Simulation summary

Task: estimate the HSE06 hybrid DFT result for N_O point defect close to the interface of amorphous HfO2 on amorphous InGa3Zn2O8 (1.5 Å from interface 1 in a-InGa3Zn2O8, coordinated by 2 Ga and 1 Hf) (remark: one site in one model; the glass itself may hold the carrier; a nearby site is lower; a lower state of another sort isn't counted; includes a wider rearrangement of the stack; not converged with the cell's size; an unsure charge correction; its depth differs with its charge; this method missed its lab check; includes rebonding).
Answer: vertical charge transition level above the VBM of amorphous InGa3Zn2O8 (charge +3 → +4) 0.85 eV, energy gained by relaxing the defect in charge state +4 from the geometry of charge state +3 1.68 eV and ΔQ (+4/+3) 13.4 amu^½ Å

Q: What does HSE06 hybrid DFT give for N_O point defect close to the interface of amorphous Al2O3 on amorphous InGa3Zn2O8 (distance to interface 1 = 0.7 Å, in a-Al2O3, Al coordination number 3) (remark: one site in one model; a metastable level; the glass itself may hold the carrier; a lower electronic state wasn't relaxed; includes a wider rearrangement of the stack; its depth differs with its charge; this method missed its lab check; includes rebonding)?
A: The vertical charge transition level above the VBM of amorphous InGa3Zn2O8 (charge +3 → +2) is 3.12 eV, the energy gained by relaxing the defect in charge state +2 from the geometry of charge state +3 is 2.39 eV and the ΔQ (+3/+2) is 11.9 amu^½ Å.